Computed values

| formula | system | functional | remark | result |
|---|---|---|---|---|
| Ga vacancy with 2 extra H atoms near the Al$_2$SiO$_5$/GaN(0001) interface | 3.5 Å into the GaN from interface 1, the Ga face, (0001), of GaN against Al2SiO5 | HSE | one site in one model; a metastable level; a broken-symmetry spin state; this method missed its lab check | transition level above valence band of GaN (+1/0) 0.58 eV |
| vacant N site close to the coherent, pseudomorphic Al$_{0.5}$Ga$_{0.5}$N/GaN(0001) interface | 4.2 Å into the GaN from interface 1, the Ga face, (0001), of GaN against Al0.5Ga0.5N, at a site bonded to 4 Ga | HISS | one site in one model; the same calculation in HSE06 missed its lab check | transition level above valence band of GaN (+3/+1) 0.90 eV; transition level above valence band of GaN (+1/0) 3.62 eV; transition level above valence band of GaN (0/-1) 3.67 eV |
| H-decorated V_O near the interface between SiO$_2$ and the polar GaN surfaces | 1.4 Å into the amorphous SiO2 from interface 2, the N face, (000-1), of GaN against SiO2 | TASK | one site in one model; the passivant doesn't stay bonded at the defect; a nearby site is lower; a lower state of another sort isn't counted; includes a wider rearrangement of the stack; the same calculation in HSE06 missed its lab check | transition level above valence band of GaN (+3/+1) 1.33 eV |
| N vacancy near the Si$_3$N$_4$/GaN interface, polar faces of GaN | 5.1 Å into the amorphous Si3N4 from interface 1, the Ga face, (0001), of GaN against Si3N4 | r²SCAN | one site in one model; one charge is only metastable; the glass itself may hold the carrier; includes a wider rearrangement of the stack; the carrier is trapped on other atoms nearby; the same calculation in HSE06 missed its lab check | transition level above valence band of GaN (+2/+1) 0.16 eV |